According to r2SCAN meta-GGA, CaMgCu2Si2 (P-3m1) has a reflectivity (450 nm) of 45 %, a reflectivity (550 nm) of 39 %, a reflectivity (633 nm) of 31 % and a reflectivity (650 nm) of 34 %.
According to r2SCAN meta-GGA, Ni2IrPdSi2 (P4mm) has a reflectivity (450 nm) of 49 %, a reflectivity (550 nm) of 49 %, a reflectivity (633 nm) of 51 % and a reflectivity (650 nm) of 52 %.
According to r2SCAN meta-GGA, TaNb2B6 (P6/mmm) has a reflectivity (450 nm) of 65 %, a reflectivity (550 nm) of 70 %, a reflectivity (633 nm) of 70 % and a reflectivity (650 nm) of 70 %.
According to r2SCAN meta-GGA, SrCu5As2 (Immm) has a reflectivity (450 nm) of 40 %, a reflectivity (550 nm) of 36 %, a reflectivity (633 nm) of 30 % and a reflectivity (650 nm) of 31 %.
At the r2SCAN meta-GGA level, Ta10Ga6C (P-31m) shows a reflectivity (450 nm) of 50 %, a reflectivity (550 nm) of 55 %, a reflectivity (633 nm) of 53 % and a reflectivity (650 nm) of 52 %.
According to r2SCAN meta-GGA, Mg8ZnIn5 (I-4) has a reflectivity (450 nm) of 85 %, a reflectivity (550 nm) of 84 %, a reflectivity (633 nm) of 84 % and a reflectivity (650 nm) of 84 %.
According to r2SCAN meta-GGA, Zr6Ru5Al7 (P6_3/mcm) has a reflectivity (450 nm) of 49 %, a reflectivity (550 nm) of 54 %, a reflectivity (633 nm) of 57 % and a reflectivity (650 nm) of 57 %.
At the r2SCAN+rVV10 level, LaSbSe (P4/nmm) shows a reflectivity (450 nm) of 28 %, a reflectivity (550 nm) of 32 %, a reflectivity (633 nm) of 38 % and a reflectivity (650 nm) of 43 %.
At the r2SCAN+rVV10 level, BaIrSb2 (Cmcm) shows a reflectivity (450 nm) of 44 %, a reflectivity (550 nm) of 44 %, a reflectivity (633 nm) of 42 % and a reflectivity (650 nm) of 42 %.
According to r2SCAN+U+rVV10, Rb2LiNiCl6 (P-3m1) has a reflectivity (450 nm) of 15 %, a reflectivity (550 nm) of 7 %, a reflectivity (633 nm) of 5 % and a reflectivity (650 nm) of 5 %.
According to r2SCAN meta-GGA, Ca2Ag2Ga (Immm) has a reflectivity (450 nm) of 61 %, a reflectivity (550 nm) of 71 %, a reflectivity (633 nm) of 71 % and a reflectivity (650 nm) of 71 %.
According to r2SCAN meta-GGA, Nd2MgGe2 (P4/mbm) has a reflectivity (450 nm) of 48 %, a reflectivity (550 nm) of 48 %, a reflectivity (633 nm) of 47 % and a reflectivity (650 nm) of 47 %.